DFT results

Calculations on the surface dissociation step AlBrCl* + * → AlBr* + Cl* on Al/Sc-terminated Al3Sc(111) with harmonic transition-state theory on rev-vdW-DF2 (remark: this method missed its lab check on barriers) yield a log10 k_fwd (s⁻¹) at 200 °C of 10.4, a log10 k_fwd (s⁻¹) at 300 °C of 10.8, a log10 k_fwd (s⁻¹) at 400 °C of 11.1 and a 300 °C reverse rate constant per site at unit coverages, log10(k/s⁻¹) of 10.3.

With r2SCAN+rVV10, we obtain for F/InP(110) with 16.3 F atoms nm⁻² adsorbed on the originally clean surface (lateral cell area of 1.47 nm²) (remark: a rebuilt layer, which a real surface needn't reach; this method missed its lab check on level shifts) a vacuum level shift relative to the unmodified surface, referenced to the electrostatic potential deep in the slab of 0.49 eV.

With r²SCAN, we obtain for an O atom (bonded to 1 Ga and 3 Zn at 1.92 to 2.00 Å) in low-density a-InGaZnO4 model with ρ = 5.53 g·cm⁻³ (defect-free, melt-quenched sample 8) (remark: such values missed their lab check; a learned potential made the glass) a ¹⁷O quadrupolar coupling constant C_Q of -1.44 MHz and an EFG asymmetry parameter η of 0.46.

With r2SCAN+rVV10, we obtain for a freestanding HfO2 membrane with (111) faces and 5 cation layers, derived from the polar oIII polymorph (Pca2_1) (bulk P ∥ c, clean slab) (remark: not checked against measurements) an eff. coordination no., cation layer 1 from the positive-polarization side of 5.6, an eff. coordination no., cation layer 2 from the positive-polarization side of 6.7, an eff. coordination no., cation layer 3 from the positive-polarization side of 6.6, an eff. coordination no., cation layer 4 from the positive-polarization side of 6.7 and an eff. coordination no., cation layer 5 from the positive-polarization side of 5.7.

Calculations on a Si atom (in C3H9O3Si; bonded to O and 2 C, and to O of the surface) of the adsorbed product of the step O-SiMe3* + O3 → O-SiMe2(OOOMe)* (earlier: SiMe3(NMe2) binds at O-H and loses NMe2 as HNMe2) on α-cristobalite SiO2(101) with 4.9 Q³ silanols/nm² (θ = 0.61 nm⁻²) with PBEsol ΔSCF on r2SCAN+rVV10 geometries (remark: its lab check passed, but had no case like this; the product may have lower forms) yield a Si 2p3/2 core-level binding energy (CLBE, from the surface's pre-adsorption vacuum level, aligned to one measured peak) of 107.37 eV and a ΔBE(Si 2p3/2) vs. the substrate peak of -1.03 eV.

With DD-PBE0, we obtain for interstitial oxygen in amorphous indium gallium oxide (In:Ga = 1:2) (at a site where it rests at charge 0 as a peroxide ion, with O bonded to Ga at 2.01 Å, Ga at 2.10 Å, In at 2.45 Å, and O bonded to Ga at 1.94 Å, In at 2.33 Å) (remark: a learned potential made the glass; not checked against measurements, and a related check on crystals missed; one site in one model) an Ec − ε(0/2-) of 1.60 eV and an ε(0/2-) − Ev of 2.40 eV.

With HSE06, we obtain for a Cl substitutional on O in cuprite (Cu2O) (lowest-energy configuration for each charge state) (remark: not checked against measurements) an isotropic elastic dipole in charge state +1 with the Fermi level at the VBM (positive for lattice expansion) of 14.3 eV.

Calculations on the reaction RuCp2* → Ru(Cp)* + (Cp)* on Al-terminated RuAl(100) with optB88-vdW//rev-vdW-DF2 (remark: this method puts whole depositions too far uphill) yield a ΔE of reaction with adsorbates at infinite separation of -1.99 eV.

Calculations on the splitting of adsorbed SiH3Cl into adsorbed SiH3 and one chlorine adatom on the silicon-terminated (10-11) plane of hexagonal MoSi2 with harmonic transition-state theory on optB88-vdW//rev-vdW-DF2 (remark: the same calculation in rev-vdW-DF2 missed its lab check on barriers; the saddle is mainly another motion than the bond's breaking; further bonds break past the saddle) yield a log10 k_fwd (s⁻¹) at 200 °C of 9.3, a log10 k_fwd (s⁻¹) at 300 °C of 9.7, a log10 k_fwd (s⁻¹) at 400 °C of 10.0, a 300 °C reverse rate constant per site at unit coverages, log10(k/s⁻¹) of 3.4 and a reactive sticking coefficient at 300 °C (log10) of -1.9.

Calculations on the band of the rock of CH3 bonded to Si (mixed with the wag of SiH2 bonded to C and Ge; the lower in wavenumber of 2 such; one mode per cell) at the reacting site after the step SiH3CH3(g) → SiH2CH3* + H* (at neighbouring atoms of two dimers in one row (bare Si and bare Ge)) on clean Si(001)-2×1 (2.4 nm² cell) with GGA-PBEsol (remark: not checked against measurements; the product may have lower forms) yield an IR intensity per cell from the dynamic dipole normal to the surface of 89 km/mol.

Calculations on a periodic stack of TiO2 and SiO2 (110) layers sharing one rutile lattice (1 and 1 cation planes in turn, stress-free, space group Pmm2, the ideal rutile cell's axes a ≤ b, single domain at 0 K and fixed strain) with r2SCAN+rVV10 with PBEsol's Born charges and ε∞ (remark: this method missed its lab check; the cell is polar, so this may be a frozen ferroelectric's response; undoped rutile TiO2 comes out much too soft) yield a min. principal dielectric constant (static) of 24.9, a middle principal value of the diagonalised static permittivity tensor of 45.7 and an ε_static (largest eigenvalue) of 50.6.

With transition-state theory on r2SCAN+rVV10, we obtain for the reaction Mo(PhEt)2 → C16H19Mo* + H* (by C-H scission; Mo(PhEt)2 = bis(ethylbenzene)molybdenum) at a full inhibitor layer of acetic acid (bound by AcOH → C2H3O* + O* + ½ H2; 3.9 per nm²) on bare Mo(110) (1.54 nm² cell, gas at 10 Pa) (remark: not checked against measurements; with estimated vibrations) an activation energy for reaction out of the adsorbed state from the Arrhenius equation at 250 °C of 2.46 eV, a log10 of the frequency factor for reaction of the adsorbed molecule in s⁻¹ at 250 °C of 12.5, a log10(k/s⁻¹) from the adsorbed state at 250 °C of -11.2, a log kb (base 10, backward reaction, s⁻¹) at 250 °C of 4.5 and a log10 of the fraction of impinging molecules that react at 250 °C of -18.5.